When Sb2S2Se (R-3m) (at 1.5 GPa) is calculated with CHGNet 0.3.0+D3(BJ) (machine-learned potential) (remark: doubtful: it relaxed to a cell whose proportions differ from the given one's by over 8%; without LO-TO splitting), the highest optical phonon frequency at Γ is 313 cm⁻¹.

When Ba2Pd (I4/mmm) is calculated with DFT (r2SCAN) (remark: without LO-TO splitting), the highest optical phonon frequency at Γ is 99 cm⁻¹.

When trigonal WTiSi3C5 (#156) (-2.4% uniaxial deformation along [11-20], cell otherwise fixed) is calculated with DFT (r2SCAN) (remark: without LO-TO splitting), the highest optical phonon frequency at Γ is 852 cm⁻¹.

We ran PET-OMAD-S (machine-learned potential) on B2 PdCu (Pm-3m) (-0.5% biaxial strain in the (111) plane) (remark: without LO-TO splitting) and found that its highest optical phonon frequency at Γ is 227 cm⁻¹.

When rhombohedral TaInO2 (#166) is calculated with DFT (r2SCAN) (remark: without LO-TO splitting), the highest optical phonon frequency at Γ is 470 cm⁻¹.

When Ga2Al2B3As7 (I-4m2) is calculated with DFT (r2SCAN) (remark: without LO-TO splitting), the highest optical phonon frequency at Γ is 606 cm⁻¹.

When tetragonal ScAg2Sb (#123) is calculated with PET-OMAD-S (machine-learned potential) (remark: without LO-TO splitting), the highest optical phonon frequency at Γ is 238 cm⁻¹.

When rhombohedral In3BSbAs3 (#160) is calculated with DFT (r2SCAN) (remark: without LO-TO splitting), the highest optical phonon frequency at Γ is 590 cm⁻¹.